Simulation summary

Compound & Space group & Theory & Magnetic moment [Bohr magnetons per atom] \\
\hline
Nb2SeS3 & P-3m1 & r2SCAN & 0.0 \\